{"compound": "NaCuO", "space_group": "I4/mmm", "method": "PBE", "calculated band-gap energy [eV]": 1.2}